First-principles data

- tetragonal Cu₂MgO₄ in I4₁/amd: r2SCAN+U calculated least direct gap 1.28 eV